crystal; space group; case; functional; remark; isotropic hyperfine constant a of the ¹H nucleus [MHz]; electron–nuclear dipolar coupling A_dip of ¹H (A∥ = A_iso + 2A_dip) [MHz]; Voronoi spin population of the atom [electrons]
hexagonal lanthanum oxide; P-3m1; pair made of substitutional Y on the La site and interstitial H, charge 0, spin 1/2, about Cs symmetry, nucleus: H with 6 O at 2.45 to 2.56 Å and 6 La at 2.72 to 2.77 Å, part of the defect and with the most spin; DD-PBE0 on HSE06 geometries; this charge is never the stable one; 1138; 2.35; 0.643